{"formula": "NaBS₂O₈", "sg": "No. 81", "xc": "G0W0 with spin-orbit coupling", "theoretical bandgap [eV]": 10.0}
{"formula": "RbHS·H₂O", "sg": "No. 36", "xc": "rev-vdW-DF2", "atomic volume [Å³/atom]": 16}
{"formula": "HfZrIr", "sg": "No. 69", "xc": "DFT (r2SCAN)", "net magnetization [Bohr magnetons per atom]": 0.0}
{"formula": "MnZrCl₆", "sg": "No. 148", "xc": "r²SCAN+U", "D_calc [g/cc]": 3.00, "E_hull (compound itself excluded from the hull) [meV/atom]": 26}
{"formula": "monazite-type CaSO4", "sg": "P21/c", "xc": "G0W0 from r²SCAN", "theoretical Eg,dir − Eg (G0W0, no excitonic effects) [eV]": 0.00}
{"formula": "WSi₂", "sg": "No. 63", "xc": "DFT (PBE)", "net magnetization [Bohr magnetons per atom]": 0.0}
{"formula": "SnS", "sg": "No. 40", "xc": "r²SCAN+rVV10", "Sn s character of the valence band edge [%]": 41}
{"formula": "Li4Mo5O10", "sg": "C2/m", "xc": "r²SCAN+U", "atomic volume [Å³/atom]": 11}